At the HSE06 level, the In2PSb (010) surface (Cm, No. 8) (8.8 Å slab) shows a mean NN distance of 2.606 Å, a slab thickness d between the centres of the outermost atoms of 7.473 Å and a shortest interatomic contact of 2.517 Å.
According to PBEsol, intermetallic BaMgCu (P4/nmm, No. 129) has a density of states N(E) averaged over approximately EF ± 0.4 eV of 0.724 states/eV per atom.
According to r²SCAN, the intermetallic FeCoAl2 (110) surface (Fm-3m, No. 225) (4.0 Å slab) has a net spin moment of 0.97 μB/atom.
According to WC, Sr4Au3Bi (I4/mmm) has a density of states N(E) averaged over approximately EF ± 0.4 eV of 0.514 states/eV per atom.